Computed values

single Au adatom at an A step (with a square microfacet) of Re(0001) | GGA-PBEsol | energy at the step's foot relative to the terrace -0.755 eV
single Cu adatom at an A step (with a square microfacet) of Ag(111) | GGA-PBEsol | energy at the step's foot relative to the terrace -0.634 eV
single Mn adatom at a densely packed step edge of Au(100) | r2SCAN+rVV10 | energy at the step's foot relative to the terrace -0.260 eV
a single Cr adatom at a close-packed step of Cu(100) | RPBE | energy at the step's foot relative to the terrace -0.434 eV
single Cr adatom at a densely packed step edge of Ir(100) | r2SCAN+rVV10 | energy at the step's foot relative to the terrace -0.392 eV